low-density a-InGaZnO4 model with ρ = 5.24 g·cm⁻³, Ga atom (bonded to 4 O at 1.81 to 1.85 Å), defect-free, melt-quenched sample 5; LAK on r2SCAN geometries (remark: such values missed their lab check; a learned potential made the glass); quadrupole interaction constant C_Q of the ⁷¹Ga nucleus: 12.9 MHz